DFT results

crystal  symmetry  system  theory  remark  result
NbTiMo2Si4  Pm, monoclinic  -  HISS  -  electronic density of states near the Fermi level (within about 0.2 eV) 0.333 states/eV per atom
MgNb2O2F8  C2/m  -  HSE06+D3(BJ)  -  calculated bandgap 6.56 eV
NbGe2  I4/mmm  -  PBEsol  -  c13 79.21 GPa; c33 337.2 GPa; c44 157.9 GPa; VRH Poisson's ratio 0.184; polycrystalline longitudinal elastic wave velocity vl 6.248 km/s; speed of sound (shear waves, polycrystal) 3.888 km/s
InGa5P3Bi3  P3m1, trigonal  -  r2SCAN  -  calculated density 6.139 g/cm3; mean NN distance 2.525 Å; cell length a 4.186 Å; lattice parameter c 21.09 Å; avg. NN distance at the Bi site (4 neighbors) 2.717 Å
Mg5OSe4  Immm, orthorhombic  -  r²SCANh+SOC  -  calculated minimum direct energy gap 2.613 eV
LiZn2ScSe4  I-42m  -  r2SCAN  without LO-TO splitting  top zone-centre optical mode 349 cm⁻¹
Hf2VSi2Ge  Cmmm, orthorhombic  -  r2SCAN  -  formation energy per atom -0.33 eV per atom
RbNiBiF6  P3  -  PBEsol0  -  largest local magnetic moment (spin contribution) 1.780 Bohr magnetons
Cd5SeTe4  I-4  -  PBEsol  doubtful  static dielectric constant κ 12.0
BeZnSnSiAs4  I-4  -  PBEsol  -  calculated bandgap 0.54 eV
YRu2GeSi  I4mm, tetragonal  (001) in-plane biaxial strain of +3%  HSE12+SOC  doubtful: the average over energy may be far from the value at the Fermi level itself, and can even change the other way  electronic density of states near the Fermi level (within about 0.2 eV) 0.334 states/eV per atom
LaCo2Ga2B  P4/mmm  +3.38% shear strain between [100] and [001]  PET-OMat-S (machine-learned potential)  -  energy relative to the unstrained structure 4.101 meV per atom; τ 2.510 GPa
Pb4Cd2S3Se3  C2/m, monoclinic  +2.25% strain applied along the [010] axis  r2SCAN  -  energy relative to the unstrained structure 2.737 meV per atom; uniaxial stress (tension positive) 1.498 GPa
Ag4Zn2Si2Se3S5  P1, triclinic  -  r2SCAN  -  min. optical phonon freq. at Γ (imag. as negative) 30.27 cm⁻¹; average ε∞ 6.178; n∞ (orientational average) 2.486
MgHg2Zn2Te5  R3m, rhombohedral  -  r2SCAN  doubtful  direction-averaged lattice contribution to the thermal conductivity at 300 K 1.674 W m⁻¹ K⁻¹; c-axis lattice thermal conductivity at 300 K 0.896 W m⁻¹ K⁻¹; isotropic average of the lattice thermal conductivity tensor at 300 K in the absence of isotopic disorder 1.693 W m⁻¹ K⁻¹
Rb2MgCdF6  Fm-3m, cubic  (001) plane strained biaxially by +2.25%, remaining dimensions unchanged  r²SCAN+SOC  -  calculated bandgap 5.81 eV